First-principles data

hexagonal BSi3V5 in P6_3/mcm / r2SCAN / bulk modulus B: 218 GPa
NiMnF6 in R-3 / r²SCAN+U / highest magnetic moment on any atom: 2.56 μ_B / magnetization: 0.64 T / min(E_non-FM) − EFM: 5 meV per magnetic atom [expt.: saturation moment per atom 0.569 μB (LiSbF6 type, 4.2 K, magnetization vs 1/H)]
tetragonal FeGa3Tc2 in P4/mmm / r2SCAN / total magnetic moment per atom: 0.00 μB per atom
orthorhombic AsGeSe in Pnna / r²SCAN+rVV10 / bulk modulus B: 28 GPa
NaLiZnS2 in P3m1 / r2SCAN / density ρ: 2.91 g/cm³ / energy above the convex hull of competing phases: -14 meV atom⁻¹ / E_coh per atom: 3.26 eV/atom [expt.: NaLiZnS2 (P-3m1): density 2.885 g/cm³ (calculated from X-ray cell)]
K2S3 in Cmc21 / diffusion Monte Carlo on cohesion (with LDA's fixed nodes, against r²SCAN) / cohesive energy correction ΔE_coh from diffusion quantum Monte Carlo: -0.02 eV/atom
tetragonal Ge5La8Se in I-4, (101) face / r2SCAN / specific surface energy: 0.93 J m⁻²
Co3In2Sn2 in Immm, (100) surface / r2SCAN / specific surface energy: 0.98 J m⁻²
cubic Be15Co8Hf6 in Fm-3m / r2SCAN / density ρ: 8.42 g/cm³ / energy above the convex hull of competing phases: 111 meV atom⁻¹ / E_coh per atom: 4.79 eV/atom / D(EF): 0.64 per eV per atom
Cu2HgSnTe3Se in Cm / r2SCAN / density ρ: 6.54 g/cm³ / energy above the convex hull of competing phases: 16 meV atom⁻¹ / E_coh per atom: 2.82 eV/atom / D(EF): 0.03 per eV per atom
anti-Ruddlesden-Popper OSb2Sr4 / r2SCAN / total magnetic moment per atom: 0.00 μB per atom
Al2SbP in I-42d / r2SCAN / calculated band gap Eg: 1.51 eV